Crystal; Symmetry; Case; Theory; Calculated surface band gap [eV]
orthorhombic NbBi3O7; C222_1, orthorhombic; (110) facet, a half layer of O termination above Bi, Bi, a half layer of O and O; DFT-r2SCAN; 2.34
BaAg2MgV2O8; P-3; (10-10) surface, ending in O (out of AgVO2) over AgVO (out of AgVO2) and O; DFT-r2SCAN; 3.05
tetragonal NbGdNaKO5; P4/nmm, tetragonal; (001) facet, a half layer of K termination above O; DFT-r2SCAN; 3.07
rhombohedral InAgS2; R-3m, rhombohedral; (11-20) facet, InAgS2 termination above InAgS2; DFT-r2SCAN; 0.40
BaSrTi2O6; P4/mmm; (101) surface, ending in half a plane of SrO over TiO2; DFT-r2SCAN; 2.21
orthorhombic SnCrAgS4; Imma, orthorhombic; (110) facet, a half layer of Ag termination above S; DFT-r2SCAN; 0.66
C4H12N2O10P2V2; P21/c; (001) surface, ending in half a plane of H over 2 H and VO; r²SCAN+U+rVV10; 1.90
monoclinic HgKSbS3; C2/c, monoclinic; (001) facet, K termination above Sb; r²SCAN+rVV10; 1.93
triclinic C8H11NO7; P-1, triclinic; (10-1) facet, H2O termination above H2C2O; r²SCAN+rVV10; 1.95
rhombohedral HfS2; R-3m, rhombohedral; (0001) facet, S termination above Hf; r²SCAN+rVV10; 1.26
monoclinic Ba2SiTe2S2; P2_1/m, monoclinic; (10-4) facet, Ba0.5Te0.5 (out of Ba2SiTe2S2) termination above a half layer of Ba2SiTe2S2, Ba1.5SiTe1.5S2 (out of Ba2SiTe2S2) and Ba2SiTe2S2; r²SCAN+rVV10; 1.85
orthorhombic Mn3SiO4F2; Pnma, orthorhombic; (010) facet, Mn termination above F; r²SCAN+U; 2.92
orthorhombic MoTaO4; Cmmm, orthorhombic; (010) facet, O termination above TaMoO2; r²SCAN+U; 1.32
rock-salt LaN; Fm-3m; (100) surface, ending in LaN over LaN; DFT-r2SCAN; 0.20
orthorhombic TlF; Pbcm, orthorhombic; (201) facet, Tl termination above F, Tl and F; r²SCAN+rVV10; 3.11
tetragonal CuBaSeF; P4/nmm, tetragonal; (100) facet, CuBaSeF termination above CuBaSeF; DFT-r2SCAN; 1.73
rhombohedral NiGeO3; R-3, rhombohedral; (10-14) facet, O termination above 2 O; r²SCAN+U; 2.78